First-principles data

| formula | system | theory | remark | result |
|---|---|---|---|---|
| α-cristobalite SiO2(101) surface with 4.9 NH2/nm² | band of the N-H stretch of NH bonded to Hf and Si (one mode per cell) at the reacting site after the step N-H* + HfCl4 → N-HfCl3* + HCl, 1.6 nm² cell | rev-vdW-DF2 | one of several forms of this termination; the product may have lower forms | bond length averaged over the stretching bonds 1.035 Å |
| Ge(100)-(2×1)-H phase with all dimers doubly occupied as H–Ge–Ge–H | band of the Ge-H stretch of GeH bonded to three Ge (8 modes per cell), 1.3 nm² cell | r2SCAN+rVV10 | - | bond length averaged over the stretching bonds 1.541 Å; Cartesian interatomic force constant along the bond 15.1 eV/Å² |
| bare Si(001)-2×1 | band of the symmetric N-H stretch of NH2 bonded to Si (one mode per cell) at the reacting site after the step NH3(g) → NH2* + H* (at the two atoms of one dimer (bare Si and bare Si)), 2.4 nm² cell | r2SCAN+rVV10 | the product may have lower forms | bond length averaged over the stretching bonds 1.010 Å; Cartesian interatomic force constant along the bond 42.5 eV/Å² |
| β-Si3N4(0001) with no adsorbed species | band of the C-H stretch of CH3 bonded to C (the 3rd highest in wavenumber of 3 such; one mode per cell) at the reacting site after the step Hf(NEtMe)4 → Hf(NEtMe)3* + NEtMe*, 1.5 nm² cell | r2SCAN+rVV10 | the product may have lower forms | bond length averaged over the stretching bonds 1.107 Å; Cartesian interatomic force constant along the bond 27.0 eV/Å² |
| (-111) facet of monoclinic HfO2 hydroxylated to 2.3 terminal and 2.3 bridging OH sites per nm² | band of the Hf-O stretch of OH bonded to Hf (one mode per cell) at the reacting site before the step O-H* + Hf(OMe)4 → O-Hf(OMe)3* + MeOH, 1.3 nm² cell | PBEsol | - | bond length averaged over the stretching bonds 2.049 Å |
| (10-10) face of AlN whose topmost Al atoms each carry one NH2 and whose topmost N atoms each carry one H | band of the Al-N stretch of NH2 bonded to Al and Mo (mixed with the rock of NH2 bonded to Al and Mo; wag of NH2 bonded to Al; one mode per cell) at the reacting site after the step N-H* + MoO2Cl2 → N-MoO2Cl* + HCl, 0.9 nm² cell | r2SCAN+rVV10 | the product may have lower forms | bond length averaged over the stretching bonds 1.901 Å; Cartesian interatomic force constant along the bond 10.2 eV/Å²; weight of the assigned motion in the band 29 % |
| clean Si0.25Ge0.75(001)-2×1 | band of the antisymmetric Si-Cl stretch of Cl bonded to Si (one mode per cell) at the reacting site after the step SiH2Cl2(g) → SiHCl2* + H* (at the two atoms of one dimer (bare Si and bare Si)), 2.5 nm² cell | PBEsol | the product may have lower forms | bond length averaged over the stretching bonds 2.062 Å |
| Ru(0001) (clean) | band of the C-H stretch of CH2 bonded to C and three Ru (the lower in wavenumber of 2 such; one mode per cell) at the reacting site before the step Et* + H* → C2H6 (earlier: C2H6 dissociates at a bond to H), 1.0 nm² cell | PBEsol | - | bond length averaged over the stretching bonds 1.193 Å |
| hydroxylated α-Al2O3(0001) (15.3 bridging OH/nm²) | band of the O-H stretch of hydrogen-bonded OH bonded to two Al (the 2nd highest in wavenumber of 3 such; one mode per cell) at the reacting site after the step O-H* + SiMe3Cl → O-SiMe3* + HCl, 1.4 nm² cell | PBEsol | the product may have lower forms | bond length averaged over the stretching bonds 0.977 Å |
| bixbyite In2O3(111) hydroxylated to 3.4 bridging OH groups per nm² | band of the O-H stretch of OH bonded to three In (one mode per cell) at the reacting site after the step O-H* + MoO2Cl2 → O-MoO2Cl* + HCl, 1.8 nm² cell | rev-vdW-DF2 | the product may have lower forms | bond length averaged over the stretching bonds 0.974 Å |